Calculated properties

| formula | space group | case | functional | remark | result |
|---|---|---|---|---|---|
| Al2 Ga1 P3 | Cc | +2% uniaxial strain along [100] | HSE | - | calculated direct gap Eg,dir 2.690 eV; direction-averaged hole mass mh (harmonic mean) 0.311 m₀; strain energy 3.472 meV atom⁻¹; uniaxial normal stress (compression negative) 2.767 GPa |
| Hg2 Mg1 S6 Zn3 | Cm | - | GGA-PBEsol | - | formation energy -0.69 eV atom⁻¹ |
| Co1 Cu1 Ni1 | I4mm | - | PBEsol+SOC | - | net magnetization 0.72 Bohr magnetons per atom |
| CoCu2Al4 | C2/m | - | EAM (force field) | doubtful: it relaxed to a cell whose proportions differ from the given one's by over 8% | lowest ω_opt(Γ) (< 0 if imaginary) 90.71 cm⁻¹ |
| Ca1 In2 O6 Si1 | Cc | -3.6% biaxial strain in the (001) plane | r²SCAN | - | strain energy 20.48 meV atom⁻¹; average in-plane stress (σxx + σyy)/2 (tensile > 0) -6.918 GPa |
| Ag1 Au1 Pd1 Sn2 | P3m1 | - | RPA@r2SCAN | doubtful: it includes the strain energy of another functional's geometry | formation energy -0.15 eV atom⁻¹ |
| Co4 Hf5 Rh1 | P4/mmm | - | SCAN | - | DOS near EF (about ±0.2 eV) 1.007 states/eV per atom |
| Ba1 Er2 O5 Pd1 | Immm | - | PET-OMat-S (machine-learned potential) | - | lowest ω_opt(Γ) (< 0 if imaginary) -209.9 cm⁻¹ |
| GaAlPAs | Pmm2 | -3% biaxial strain in the (001) plane, other dimensions held | PET-MAD-S 1.6 (machine-learned potential) | - | strain energy 21.26 meV atom⁻¹; average in-plane stress (σxx + σyy)/2 (tensile > 0) -5.609 GPa |
| Mn2B2Al MAB phase | - | - | r²SCAN | - | net magnetization 0.18 Bohr magnetons per atom |
| Ge4 Ir1 Pd2 | P-1 | +2% uniaxial strain along [001] | DFT-LDA | - | DOS near EF (about ±0.2 eV) 0.331 states/eV per atom |
| Cu1 Mn1 Zn6 | P4/mmm | +1% biaxial strain in the (001) plane | OFR2 | - | net magnetization 0.40 Bohr magnetons per atom |
| Al5 Ni2 Zr1 | I4/mmm | - | BLYP | - | DOS near EF (about ±0.2 eV) 0.332 states/eV per atom |
| Zr2InN | P63/mmc | - | CHGNet 0.3.0 (machine-learned potential) | - | mean atomic volume 18.0 A^3/atom |
| TiSHCl | R3m | -0.8% biaxial strain in the (0001) plane | TM | - | calculated direct gap Eg,dir 1.647 eV |
| Ge1 S4 Sc5 Se1 | C2/m | +3.6% biaxial strain in the (010) plane, other dimensions held | DFT-LDA | - | DOS near EF (about ±0.4 eV) 0.259 states/eV per atom |